DFT results

## CuHg2InSe4 in Cm
the study of doping limits (r2SCAN, against HSE06's band edges) results
n-type doping limit below the conduction-band bottom: -0.42 eV
p-type doping limit above the valence-band top: 0.33 eV
lower doping limit: -0.42 eV

## AgZnGaSe3 in Cm
the study of doping limits (r2SCAN+rVV10, against HSE06's band edges) results
n-type doping limit below the conduction-band bottom: 0.36 eV
p-type doping limit above the valence-band top: -0.09 eV
lower doping limit: -0.09 eV

## malayaite (CaSnSiO5)
the study of doping limits (r2SCAN, against HSE06's band edges) results
n-type doping limit below the conduction-band bottom: 0.83 eV
p-type doping limit above the valence-band top: 1.35 eV

## gamma-Sn3N4
the study of doping limits (r2SCAN, against HSE06's band edges) results
n-type doping limit below the conduction-band bottom: -1.92 eV
p-type doping limit above the valence-band top: 0.59 eV

## ordered Cd0.5Zn0.5Se in P-4m2, #115
the study of doping limits (r2SCAN, against HSE06's band edges) results
n-type doping limit below the conduction-band bottom: -0.59 eV
p-type doping limit above the valence-band top: -0.26 eV

## double perovskite Sr2ZnWO6 in P21/c, #14
the study of doping limits (r2SCAN, against HSE06's band edges) results
n-type doping limit below the conduction-band bottom: 0.49 eV
p-type doping limit above the valence-band top: 1.61 eV

## pyrochlore Y2Hf2O7
the study of doping limits (r2SCAN, against HSE06's band edges) results
n-type doping limit below the conduction-band bottom: 0.64 eV

## LiAlTe2 in I-42d
the study of doping limits (r2SCAN, against HSE06's band edges) results
n-type doping limit below the conduction-band bottom: 0.86 eV
p-type doping limit above the valence-band top: 0.29 eV

## Ti6Ga2O in Fm-3m, #225
the study of doping limits (r2SCAN, against HSE06's band edges) results
n-type doping limit below the conduction-band bottom: -0.44 eV
p-type doping limit above the valence-band top: -0.21 eV

## CdInAsS in R3m
the study of doping limits (r2SCAN+rVV10, against HSE06's band edges) results
n-type doping limit below the conduction-band bottom: -0.53 eV
lower doping limit: -0.53 eV

## BaTi2O5 in Pnma, #62
the study of doping limits (r2SCAN, against HSE06's band edges) results
n-type doping limit below the conduction-band bottom: -0.27 eV
p-type doping limit above the valence-band top: 1.52 eV

## PtGeS in Pca21, #29
the study of doping limits (r2SCAN+rVV10, against HSE06's band edges) results
n-type doping limit below the conduction-band bottom: -0.80 eV
p-type doping limit above the valence-band top: -0.44 eV

## Ca2Ta2O7 in P21
the study of doping limits (r2SCAN, against HSE06's band edges) results
n-type doping limit below the conduction-band bottom: 0.23 eV
p-type doping limit above the valence-band top: 1.56 eV

## ordered CdSnSb0.5As1.5 in C2, #5
the study of doping limits (r2SCAN+rVV10, against HSE06's band edges) results
n-type doping limit below the conduction-band bottom: -0.67 eV
p-type doping limit above the valence-band top: -0.06 eV

## AgGa2AsSe2 in I-4m2
the study of doping limits (r2SCAN+rVV10, against HSE06's band edges) results
n-type doping limit below the conduction-band bottom: 0.25 eV
p-type doping limit above the valence-band top: 0.06 eV

## Rb2SiTe5 in I4/mcm, #140
the study of doping limits (r2SCAN, against HSE06's band edges) results
n-type doping limit below the conduction-band bottom: 0.756 eV

## AgCuHgGeTe4 in I-4, #82
the study of doping limits (r2SCAN+rVV10, against HSE06's band edges) results
n-type doping limit below the conduction-band bottom: -0.08 eV
p-type doping limit above the valence-band top: -0.05 eV

## RhSbSe in P213, #198
the study of doping limits (r2SCAN, against HSE06's band edges) results
n-type doping limit below the conduction-band bottom: -0.74 eV
p-type doping limit above the valence-band top: -0.21 eV

## MgZn2S3 in Cmc21, #36
the study of doping limits (r2SCAN, against HSE06's band edges) results
n-type doping limit below the conduction-band bottom: 0.28 eV
p-type doping limit above the valence-band top: -0.03 eV

## Cs2AgSbCl6 double perovskite in Fm-3m, #225
the study of doping limits (r2SCAN+rVV10, against HSE06's band edges) results
n-type doping limit below the conduction-band bottom: 1.61 eV
p-type doping limit above the valence-band top: -0.59 eV

## BeTe in F-43m, #216
the study of doping limits (r2SCAN+rVV10, against HSE06's band edges) results
n-type doping limit below the conduction-band bottom: 0.62 eV
p-type doping limit above the valence-band top: -0.99 eV

## AgAlSeS in Cc, #9
the study of doping limits (r2SCAN, against HSE06's band edges) results
n-type doping limit below the conduction-band bottom: 0.97 eV
p-type doping limit above the valence-band top: 0.04 eV
higher doping limit: 0.97 eV

## Bi3SbSe3 in P21/m, #11
the study of doping limits (r2SCAN+rVV10, against HSE06's band edges) results
n-type doping limit below the conduction-band bottom: 0.00 eV
p-type doping limit above the valence-band top: 0.65 eV
higher doping limit: 0.65 eV

## Pb3ZrTi2O9 in Pmm2, #25
the study of doping limits (r2SCAN, against HSE06's band edges) results
n-type doping limit below the conduction-band bottom: 0.94 eV
p-type doping limit above the valence-band top: 0.74 eV

## BiMgO3 in R3, #146
the study of doping limits (r2SCAN, against HSE06's band edges) results
n-type doping limit below the conduction-band bottom: 1.34 eV
p-type doping limit above the valence-band top: 0.64 eV

## SbSe2 in C2/m, #12
the study of doping limits (r2SCAN+rVV10, against HSE06's band edges) results
n-type doping limit below the conduction-band bottom: 0.51 eV
p-type doping limit above the valence-band top: -0.39 eV

## LiSrBi in Pnma, #62
the study of doping limits (r2SCAN, against HSE06's band edges) results
n-type doping limit below the conduction-band bottom: -0.25 eV
p-type doping limit above the valence-band top: -0.93 eV

## Ag2CdSiS4 in Pc, #7
the study of doping limits (r2SCAN, against HSE06's band edges) results
n-type doping limit below the conduction-band bottom: 0.89 eV

## Na2AsS3 in C2/m, #12
the study of doping limits (r2SCAN, against HSE06's band edges) results
n-type doping limit below the conduction-band bottom: 0.67 eV
p-type doping limit above the valence-band top: 1.41 eV

## BaZn2O3 in Immm
the study of doping limits (r2SCAN, against HSE06's band edges) results
n-type doping limit below the conduction-band bottom: 0.27 eV
p-type doping limit above the valence-band top: 0.68 eV
lower doping limit: 0.27 eV

## SrZrO3 in Pnma
the study of doping limits (r2SCAN, against HSE06's band edges) results
n-type doping limit below the conduction-band bottom: -0.37 eV
p-type doping limit above the valence-band top: 1.06 eV

## thortveitite-type Sc2Ge2O7 in C2/m
the study of doping limits (r2SCAN, against HSE06's band edges) results
n-type doping limit below the conduction-band bottom: 2.12 eV